compound; case; theory; remark; lowest segregation energy relative to the same kind of site in bulk NiAl (negative if bound) [eV]
interstitially dissolved C at the Σ3 (112)[1-10] symmetric tilt grain boundary in CsCl-type NiAl; areal solute density 1.24 atoms/nm²; DFT (PBEsol); not checked against measurements; -1.16